DFT results

a free-standing (111) film of 5 cation layers cut from non-polar orthorhombic (Pbcn) HfO2 (indexed on a 4.9 × 5.7 × 5.2 Å cell, at -3% biaxial strain, bare) was studied in r2SCAN+rVV10 (remark: not checked against measurements; it may have no barrier to the lower form; only metastable), where its absolute in-plane polar displacement of the cations with respect to the anions at mid-film equals 0.167 Å and its absolute value of the out-of-plane polar displacement u_OOP (cations relative to anions, slab centre) equals 0.012 Å.